First-principles data

HSE06 run on Y2SiCrO8 in I-4, on the lattice of Y2SiMoO8 finished: mean nearest-neighbor separation = 1.770 angstrom, avg. NN distance at the Cr site (4 neighbors) = 1.638 angstrom
r²SCAN run on Pb7S3Se3Te in R3m, under biaxial strain of +2% in the (0001) plane, other dimensions fixed finished: mean nearest-neighbor separation = 3.090 angstrom, shortest Te–neighbor distance in the first coordination shell = 3.259 angstrom, longest center-to-vertex distance in the Te coordination polyhedron = 3.259 angstrom